{"formula": "clean cobalt (0001) surface", "case": "reaction H2O → OH* + H* (dissociative adsorption), 0.84 nm² surface cell", "xc": "rev-vdW-DF2//r2SCAN+rVV10", "remark": "not checked against measurements", "binding energy before reaction (negative if bound) [eV]": -0.43, "energy of reaction, from isolated reactants to product [eV]": -0.95}
{"formula": "amorphous In-Ga-Zn oxide (In:Ga:Zn = 1:4:1)", "case": "In atom (bonded to 6 O at 2.12 to 2.24 Å), defect-free, quenched sample 8", "xc": "LAK on r2SCAN geometries", "remark": "such values missed their lab check, which had only other elements; a learned potential made the glass", "¹¹⁵In quadrupolar coupling constant C_Q [MHz]": -58}
{"formula": "gallium mononitride", "case": "sulfur–manganese defect pair (S_N–Mn_Ga), charge +1, spin 2, about Cs symmetry, nucleus: Ga with 4 N at 1.94 to 1.98 Å, 3.13 Å from the atom with the most spin, mean of 2 alike", "xc": "PBEsol on HSE06 geometries", "remark": "the sign means little, as η is near 1", "C_Q(⁶⁹Ga) [MHz]": 8.22}
{"formula": "hydroxylated anatase TiO2(001), with 4.7 terminal OH per nm²", "case": "Cl atom (bonded to 2 F, and to O of the surface) of intact adsorbed ClF3, coverage 0.78 per nm²", "xc": "r2SCAN ΔSCF on r2SCAN+rVV10 geometries", "remark": "its lab check passed, but had no case like this; the real surface's full reconstruction is left out; partly dissociated, with a bond stretched by over 18%; less sure, as electrons probably drifted into a level that the hole pulls down; functionals disagree widely", "BE(Cl 2p3/2) relative to E_vac of the surface prior to adsorption (single-line experimental calibration) [eV]": 208.83}
{"formula": "HF-modified H:Si₀.₅Ge₀.₅(100)-(2×1) (2.4 added HF/nm², originally one H per dimer atom)", "case": "recoil ejection of H from the surface, 3.349 eV H recoil perpendicular to and away from the surface, site 1.66 Å below the outermost atom, 1 H–Ge surface bond, cell area 1.22 nm², 0 K, one run", "xc": "r2SCAN molecular dynamics", "backward pull on the H atom 2.25 fs into the trajectory [eV/Å]": 2.70, "backward pull on the H atom 5.24 fs into the trajectory [eV/Å]": 2.22, "backward pull on the H atom 9.71 fs into the trajectory [eV/Å]": 0.70, "backward pull on the H atom 16.05 fs into the trajectory [eV/Å]": 0.28, "backward pull on the H atom 24.2 fs into the trajectory [eV/Å]": 0.10}
{"formula": "diffusion of the pair of substitutional Pd and a vacancy on Ni sites along the Σ5 (310)[001] symmetric tilt grain boundary in CsCl-type NiAl", "xc": "r2SCAN meta-GGA", "remark": "not checked against measurements", "segregation energy referenced to the identical defect in bulk NiAl (negative values favor segregation) [eV]": -0.76}
{"formula": "hydrogen-terminated InN(0001̄) surface", "case": "reaction SiH2(g) + H* → SiH3* (insertion in a surface bond) at a surface N atom, 0.75 ML H coverage, 1.30 nm² surface cell", "xc": "RPBE//r2SCAN+rVV10", "remark": "not checked against measurements; a structure isn't fully relaxed", "binding energy before reaction (negative if bound) [eV]": -3.07, "energy of reaction, from isolated reactants to product [eV]": -2.52}
{"formula": "zinc monoxide", "case": "gold substitutional on zinc, q = +1, Au relaxed off-site, no electron–phonon scattering, defect density 1e20 cm⁻³, T = 300 K, relaxation time approximation", "xc": "HSE06 (partly with r2SCAN force constants) + T-matrix and Boltzmann transport", "remark": "the same calculation in r2SCAN missed its lab check on dopants that give free carriers; the defect's scattering is probably a little low", "frequency up to which the spectral thermal conductivity integrates to 50% of κ_lat [THz]": 1.8, "phonon mean free path ℓ at which the normalised accumulated κ is 50% [nm]": 55}
{"formula": "As dangling bond with one As, one Ga and one In back-bond near the Al₂O₃/As-terminated In₀.₅Ga₀.₅As(001) interface", "case": "1.4 Å into the In0.5Ga0.5As from interface 2, the lower As-terminated (001) face of In0.5Ga0.5As against Al2O3, total charge 0, reaction: among the atoms of As-H + HCl, a step that breaks As-H, As-H and Ga-As and forms As-As and H-H", "xc": "r2SCAN + transition-state theory with a kT/h prefactor", "remark": "one path at one site in one model; a more direct path may be much lower; not checked against measurements", "log10 of the forward rate constant (s⁻¹) from the ZPE-corrected barrier at 125 °C": -8.0, "log10 of the forward rate constant (s⁻¹) from the ZPE-corrected barrier at 400 °C": 0.7, "log10 of the backward rate constant in s⁻¹, including ZPE correction, at 125 °C": 4.0, "log10 of the backward rate constant in s⁻¹, including ZPE correction, at 400 °C": 7.9}
{"formula": "gas-phase dissociation Co(MeCp)(chd)⁻ → Co(chd)⁻ + MeCp", "case": "chd: 1,3-cyclohexadiene", "xc": "ωB97M-V//ωB97X-D3(BJ)", "remark": "not checked against measurements; the double hybrid and the other functionals disagree; a ground state's spin is unsure", "D(0 K) [eV]": 3.76}
{"formula": "perovskite cell of 8 SrZrO₃ units with co-substitution of 1 Sr by Na and 1 O by F", "case": "lowest in energy of the configurations tested, no applied stress, space group Pm, referred to pseudocubic axes a ≤ b ≤ c", "xc": "DFT-LDA", "remark": "the same calculation in r2SCAN+rVV10 missed its lab check; the cell is polar, so this may be a frozen ferroelectric's response", "frequency of the soft mode polarized along a [cm⁻¹]": 84, "ω_soft (E ∥ b) [cm⁻¹]": 226, "polar soft-mode frequency ω_SM along c [cm⁻¹]": 142, "Δε_soft/ε_ion along a": 0.11, "soft-mode fraction of the ionic dielectric constant along b": 0.13, "soft-mode fraction of the ionic dielectric tensor component ε_ion,cc": 0.11}
{"formula": "bare β-Ga2O3(010)", "case": "ordered monolayer of the phosphonic acid C8H19O3P (R-PO(OH)2 → RPO3H* + H*, R = octyl, H* on a surface anion), 1.46 molecules per nm², 1 per cell", "xc": "BEEF-vdW on rev-vdW-DF2 geometries", "remark": "not checked against measurements; the uncoated surface has a lower, rebuilt form; protons moved, so the layer isn't quite the equation's product", "monolayer formation energy per molecule from the uncoated substrate and the vapor (negative values favorable) [eV]": -4.31}
{"formula": "H_fcc/Ru(0001) at θ_H = 1", "case": "N atom (in C12H31MoN4, which has no bond to the surface; bonded to H, 2 C and Mo) of reacted Mo(NtBu)2(NMe2)2 (turned into C12H31MoN4 (with H from the slab, with no bond to the surface)), adsorbed at a surface density of 0.63 × 10¹⁴ per cm²", "xc": "RPBE ΔSCF on r2SCAN+rVV10 geometries", "remark": "not checked against measurements; other products may be lower; a charge-transfer final state, so the main line may lie higher", "core-level N 1s binding-energy shift (relative to N bonded to 2 C and Mo in gaseous Mo(NtBu)2(NMe2)2, after adding the adsorbate-free surface's work function) [eV]": 2.59}
{"formula": "Ir", "sg": "Fm-3m", "case": "Sb migration by the vacancy mechanism, on Ir's site, paired with a vacancy of Ir", "xc": "r2SCAN meta-GGA", "q_Bader(Sb) at the transition state [e]": 0.98, "Sb magnetic moment at the saddle point [Bohr magnetons]": 0, "relaxation volume ΔV_rel at the transition state [Å3]": 3.1, "minimum Sb-Ir distance at the transition state [Å]": 2.66}
{"formula": "freestanding (001)-oriented ZrO₂ thin film 6 cation layers thick, cut from the ferroelectric orthorhombic Pca2_1 phase", "case": "P along [001], 1×2 supercell, 2 each of OH⁻ on the (+) polar surface and H⁺ on the (−) polar surface, Zr-site doping with 1 Zn plus 1 O vacancy per 53 Å² supercell, Zn in cation layer 1 counted from the (−) surface", "xc": "r2SCAN+rVV10", "remark": "this method missed its lab check; the doped film is only metastable with the dopants in the middle; includes a rearrangement of a face with the dopants in the middle", "E_seg relative to the middle of the film (negative means favorable) [eV per Zn]": -0.918}
{"formula": "TaN(001)/a-Al₂O₃/TaN(001) stack with 4.8 extra O atoms per nm²", "case": "Al atom (bonded to 4 O at 1.74 to 1.84 Å; 2.0 Å from the defect's centre; 4.0 Å into the amorphous Al2O3 from the electrode's outer plane) at an O vacancy (2.0 Å into the amorphous Al2O3 from the electrode's outer plane) in a stack", "xc": "LAK ΔSCF on r2SCAN geometries", "remark": "atoms' shifts narrowly missed their lab check; one small model of the interface; the stack has a lower, rebuilt form; includes a wider rearrangement of the stack; the frozen core made Al's shifts 12% off in test molecules", "Al 2p core-level shift relative to the same atom in the defect-free structure [eV]": -0.18}
{"formula": "α-cristobalite SiO2(101) with 4.9 single silanols per nm²", "case": "C atom (in C10H28GeO2SbSi2; bonded to 3 H and C; one of 2 alike) of the adsorbed product of the step O-Ge(OEt)3* + Sb(SiMe3)3 → O-Ge(OEt)2(Sb(SiMe3)2)* + SiMe3(OEt) (earlier: Ge(OEt)4 binds at O-H and loses OEt as EtOH), coverage 0.61 per nm²", "xc": "r2SCAN ΔSCF on r2SCAN+rVV10 geometries", "remark": "not checked against measurements; the product may have lower forms; less sure, as electrons probably drifted into a level that the hole pulls down", "core-level C 1s binding-energy shift (relative to C bonded to 3 H and C in gaseous Ge(OEt)4) [eV]": -0.12, "final-state (screening) part of the C 1s shift (relative to C bonded to 3 H and C in gaseous Ge(OEt)4) [eV]": -0.77}
{"formula": "homogeneous gas-phase protolytic reaction between WF₆ and HBr producing WBrF₅ and HF", "xc": "PBE0-D3(BJ)//ωB97X-D3(BJ)", "remark": "the same calculation in ωB97M-V missed its lab check on transition metals' reaction enthalpies", "enthalpy change of the reaction at 298 K [kJ mol⁻¹]": 37.3}
{"formula": "beryllium- and zirconium-codoped wurtzite GaN, with 25% and 25% of cation sites occupied, respectively", "case": "zero stress, single Ga₂₄Be₁₂Zr₁₂N₄₈ SQS, homogeneous polarization switching via the nonpolar h-BN-like phase", "xc": "r2SCAN meta-GGA", "remark": "not checked against measurements", "energy barrier for polarization reversal [meV per formula unit]": 221.6, "energy of the polarization-reversed state with respect to the starting state, for a fixed dopant arrangement [meV per formula unit]": 17.7, "P_sp (half the switching charge along c) [μC/cm²]": 107.5}
{"formula": "CuCl2(001)", "case": "reaction Cu(NH2)* + Cl* → Cu vacancy + CuCl(NH2)(g) at a top Cu atom (originally bonded to 4 Cl), 1.67 nm² cell", "xc": "r2SCAN+rVV10", "remark": "not checked against measurements; a lower magnetic state may exist", "desorption energy (E_des) of the etch product [eV]": 3.52}
{"formula": "orthorhombic dinickel silicide", "sg": "Pnma, no. 62", "case": "P on Si's site near Si on Ni's site, replacing one 4c Ni atom whose nearest neighbor is Si at 2.29 Å", "xc": "r2SCAN meta-GGA", "remark": "another form has nearly the same energy", "distance of the P defect from the nearest ideal Si lattice position [Å]": 0.17}
{"formula": "non-crystalline In-Ga oxide of metal composition In:Ga = 3:1", "case": "O atom (bonded to 4 In; 3.84 Å from the defect) at interstitial H (charge +1; as a hydroxyl; nearest metals In at 2.6 Å, In at 2.6 Å, In at 2.6 Å, In at 2.8 Å and In at 3.2 Å)", "xc": "r2SCAN meta-GGA", "remark": "such values missed their lab check; a learned potential made the glass; includes a lasting rearrangement of the glass; the sign means little, as η is near 1", "¹⁷O quadrupole coupling constant (C_Q) [MHz]": 3.39, "asymmetry η_Q of the quadrupole coupling tensor": 0.96}
{"formula": "wet hydrolysis step breaking the Si–C bond of SiF₃–C₂H₅, a low-k film cluster model with or without prior plasma exposure", "case": "neat H₂O, associative path, 3 added explicit H₂O", "xc": "r2SCAN-D4/SMD//B3LYP-D4", "remark": "this method missed its lab check", "complexation free energy at 25 °C (reactant complex minus separated reactants) [kJ mol⁻¹]": 21.5, "free energy ΔG of the reaction intermediate referenced to infinitely separated reactants (adduct, 25 °C) [kJ mol⁻¹]": 32.1, "relative Gibbs energy of TS2 at 25 °C (Si-C cleavage and 2 H transfers, separated reactants = 0) [kJ mol⁻¹]": 128.9, "Gibbs free energy of the product complex relative to the separated reactants at 25 °C [kJ mol⁻¹]": -74.5}
{"formula": "c-indium sesquioxide", "case": "gallium–gallium defect pair (Ga_In–Ga_In), charge +1, spin 1/2, on the In site with 6 O at a mean 2.18 Å and the In site with 6 O at a mean 2.19 Å, about C1 symmetry, nucleus: Ga with 5 O at 1.90 to 2.06 Å, part of the defect, 2.75 Å from the atom with the most spin", "xc": "HSE06 hybrid DFT", "remark": "the isotropic part lacks core polarization", "⁶⁹Ga principal hyperfine coupling constant (smallest in magnitude) [MHz]": -37.7, "⁶⁹Ga principal hyperfine coupling constant (second largest in magnitude) [MHz]": -37.8, "⁶⁹Ga principal hyperfine coupling constant (largest in magnitude) [MHz]": -39.5}